We ran transition-state theory on RPBE with r2SCAN+rVV10's prefactor on an individual Ni atom on the (110) surface of Ag (remark: the same calculation in r2SCAN+rVV10 missed its lab check on barriers; the adatom is metastable, as it's lower once it enters or rearranges the surface) and found that its rate per path of hopping in the easiest direction (25 °C) is 3e+07 s⁻¹, its rate per path of hopping in the easiest direction (100 °C) is 2.9e+08 s⁻¹, its rate per path of hopping in the easiest direction (250 °C) is 3.9e+09 s⁻¹ and its rate per path of hopping in the easiest direction (400 °C) is 1.7e+10 s⁻¹. When Ga-doped Si3Ge (P-4m2, 0.521% of Si sites substituted, 1.9×10²⁰ cm⁻³) (long-range-ordered alloy, q = 0 dopant with periodic images, nearest neighbors 2 Si and 2 Ge, r2SCAN lattice of the undoped host, site point group mm2, no SOC) is calculated with TASK on r2SCAN geometries (remark: the same calculation in HSE06 missed its lab check; another form is close in energy, and other methods may prefer it), the theoretical change in the band gap (undoped host with as many holes in jellium) is 0.004 eV, the optical effective mass (undoped host with as many holes in jellium) is 0.287 m_e and the unscreened plasma energy (undoped host with as many holes in jellium) is 0.952 eV. When the reaction O-ZrI3* + H2O → O-ZrI2(OH)* + HI (co-reactant's ligand exchange; following O-H* + ZrI4 → O-ZrI3* + HI; the grafted Zr is bonded to one O and one OH of the surface) on α-cristobalite SiO2(101) with a single-silanol density of 4.9 nm⁻² (1.63 nm² supercell) is calculated with r2SCAN+rVV10, the zero-point correction to the activation barrier (from the adsorbed state) is -0.23 eV, the zero-point correction to the transition-state energy (relative to the separated reactants) is -0.13 eV and the zero-point correction to the reaction energy (from the separated reactants to the separated products) is -0.09 eV. When Cl_O in amorphous In-Ga-Zn-O (In:Ga:Zn = 4:2:3) (O site with O–In bonds of 2.10, 2.11 and 2.18 Å before defect formation, εF at the CBM, μ = ½E(Cl2) and ½E(O2)) is calculated with r²SCAN (remark: a learned potential made the glass; not checked against measurements; one site in one model; may include the glass's own relaxation; includes a lasting rearrangement of the glass), the formation energy (charge +1) is 0.72 eV. When the atomic-C-covered Al-terminated D023-ZrAl3(110) surface (surface cell area 1.47 nm²) is calculated with RPBE//rev-vdW-DF2 (remark: not checked against measurements; lies above a mixture of thinner and denser layers in rev-vdW-DF2), the mean formation energy per adsorbate (2.0 per nm², against CH4(g) and H2(g)) is 2.46 eV. When an O vacancy near the interface of HfO2/SiO2 on Si(001) (model 2) (0.8 Å into amorphous SiO2 from interface 1, the upper Si(001) face against SiO2) is calculated with HISS (remark: one site in one model; one charge is only metastable; the same calculation in HSE06 missed its lab check), the transition level above valence band of Si (+2/0) is -1.32 eV. We ran r2SCAN molecular dynamics on one impact of a neutral 35 eV Ar atom on F-modified Si(100) (13.5 F nm⁻² added to the bare p(2×2) buckled-dimer reconstruction) (θ = 0° from the surface normal, impact parameter b = 0.72 Å (F, height 1.0 Å) and 1.81 Å (Si, depth 0.2 Å), T_slab = 0 K, depth = 0 at the topmost host atom, negative above) (remark: one trajectory, not a mean) and found that its distance from the projectile to its nearest atom (at 1 fs) is 3.25 Å, its distance from the projectile to its nearest atom (at 6 fs) is 2.62 Å, its distance from the projectile to its nearest atom (at 11 fs) is 2.02 Å, its distance from the projectile to its nearest atom (at 16.4 fs) is 1.55 Å, its distance from the projectile to its nearest atom (at 18.8 fs) is 1.49 Å and its distance from the projectile to its nearest atom (at 23.3 fs) is 1.65 Å. We ran HSE on zirconium on the aluminum site in wurtzite AlN (charge -1, spin 1, about C3v symmetry, nucleus: N with 4 Al at 1.92 to 1.93 Å and 1 Zr at 2.66 Å, 2.66 Å from the atom with the most spin) and found that its net p spin on the atom (in its PAW sphere) is 0.006 electrons. When ZrO2:(Ca,W) in the polar Pca2₁ phase, on 3.12% and 3.12% of cation sites respectively (cell and ions relaxed to zero stress, single Zr30CaWO64 SQS cell) is calculated with r²SCAN (remark: not checked against measurements), the Hill bulk modulus is 185 GPa and the Hill shear modulus is 100 GPa. We ran r2SCAN-D4//ωB97X-D3(BJ) on the gas-phase dissociation LaCl2(OtBu) → LaCl2 + OtBu (remark: not checked against measurements) and found that its bond dissociation energy at 0 K is 4.86 eV. We ran r2SCAN on r2SCAN+rVV10 geometries on a surface Rh atom (bonded to H and 9 Rh; level with the adsorbate-free surface's top heavy atom; one of 2 alike) beside reacted SiH2 (split into SiH (on Rh) and H (on Rh)) on adsorbate-free Rh (111) facet (adsorbate coverage of 1.01 per nm²) (remark: other products may be lower) and found that its Bader charge of Rh (ground state) is 0.00 e and its Bader charge of Rh (with the core hole, counting its charge) is -0.12 e. We ran HSE on a defect pair of magnesium on the silicon site and sulfur on the carbon site in 4H-SiC [P63mc] (4H polytype, charge +1, spin 1/2, on the quasi-cubic site of C and the quasi-cubic site of Si, about C1 symmetry, nucleus: C with 4 Si at 1.88 to 1.90 Å, 2.84 Å from the atom with the most spin) and found that its isotropic ¹³C hyperfine coupling a is 11.8 MHz, its axial ¹³C hyperfine coupling b (A∥ = a + 2b) is 10.4 MHz, its net spin on the atom (in its Voronoi cell) is 0.089 electrons, its net s spin on the atom (in its PAW sphere) is 0.004 electrons and its net p spin on the atom (in its PAW sphere) is 0.056 electrons. We ran r2SCAN ΔSCF on r2SCAN+rVV10 geometries on a surface Hf atom (bonded to 6 O, and to N of the adsorbate; 3.2 Å below the adsorbate-free surface's top heavy atom) beside intact adsorbed SiH3(NMe2) on OH-terminated amorphous HfO2 (6.7 OH nm⁻²) (adsorbate coverage of 0.84 per nm²) (remark: its lab check passed, but had no case like this; one small patch, and a learned potential made the glass; less sure for a transition metal in a compound) and found that its core-level Hf 4f7/2 binding-energy shift (relative to the substrate's own line) is 0.24 eV, its initial-state part of the Hf 4f7/2 shift (relative to the substrate's own line) is 0.21 eV and its final-state (screening) part of the Hf 4f7/2 shift (relative to the substrate's own line) is 0.03 eV. We ran PBEsol ΔSCF on HSE06 geometries on an O atom (bonded to 2 Si at 1.60 to 1.69 Å with an angle of 115°; 2.3 Å from the defect's centre; 2.8 Å into the amorphous SiO2 from the interface at the Si face (0001) of 4H-SiC) at interstitial H (charge -1; 3.1 Å into the amorphous SiO2 from the interface at the Si face (0001) of 4H-SiC) in a stack of nitrided 4H-SiC/SiO2 stack with (0001) and (000-1) interfaces (remark: atoms' shifts narrowly missed their lab check; one small model of the interface) and found that its core-level O 1s binding-energy shift (relative to the mean line inside the amorphous SiO2 without the defect) is -2.10 eV, its initial-state part of the O 1s shift (relative to the mean line inside the amorphous SiO2 without the defect) is -1.65 eV and its final-state (screening) part of the O 1s shift (relative to the mean line inside the amorphous SiO2 without the defect) is -0.45 eV. We ran PBEsol with a finer k-mesh on r2SCAN+rVV10 geometries on an MFM capacitor at V = 0 (film: Pca21 Hf0.5Zr0.5O2 (111), both electrodes: Ru (0001)) (6 cation planes thick, ordered alloy, hcp Ru strained to fit the film, abrupt single-domain model, polarization counted from cubic fluorite, with Zr in place of all the outermost cations at its top interface) (remark: not checked against measurements) and found that its energy difference between the polarities (polarized up minus down) is -0.03 J/m². When a Ga atom (bonded to 4 O; 2.34 Å from the defect) at interstitial H (charge -1; as a hydroxyl; nearest metals Ga at 2.3 Å, Zn at 2.6 Å, Zn at 2.7 Å, Ga at 2.7 Å and Ga at 3.4 Å) in a-Ga-Zn-O (cation ratio Ga:Zn = 1:5) is calculated with r²SCAN (remark: not checked against measurements; a learned potential made the glass; metals trap two of the electrons, and in HSE06 such forms are almost never as stable as charge +1; without the cell's charged background, about 0.2 eV higher per unit of positive charge; with the core hole its sign may differ), the initial-state Ga 1s binding-energy shift (relative to its element's mean in the defect-free film) is -0.19 eV and the initial-state Ga 1s binding-energy shift (relative to the same atom without the defect) is -0.40 eV.